Calculated properties

We ran GGA-PBEsol on the (010) facet of CuInSTe (Cc) (4.1 Å film) and found that its ionization potential (IP) is 5.1 eV.
We ran GGA-PBEsol on a neutral v_Se center (next to 1 Ga and 3 Rh) in a sheet of RhGaSe3 (20-atom cell) (remark: doubtful) and found that its ionization potential (IP) is 5.2 eV.
When the (10-10) facet of Pb4S2SeTe (R-3m) (5.0 Å film) is calculated with HSE12, the ionization potential (IP) is 5.3 eV.
We ran r²SCAN+rVV10 on the (110) surface of CaY2Se4 (Imma) (5.8 Å film) and found that its ionization potential (IP) is 5.6 eV.
When the (110) facet of Ti2Pd2GaBi (I-42d) (8.6 Å film) is calculated with r2SCAN meta-GGA, the ionization potential (IP) is 4.1 eV.
When the (11-20) surface of Pb4SnSSe4 (R3m) (4.3 Å film) is calculated with HSE06 hybrid DFT, the ionization potential (IP) is 5.0 eV.
We ran AM05 on the (010) facet of Cd3Zn2S3Te2 (Cm) (6.3 Å film) and found that its ionization potential (IP) is 5.5 eV.
When the (110) surface of MoO2 (Fm-3m) (8.7 Å film) is calculated with HISS, the ionization potential (IP) is 5.6 eV.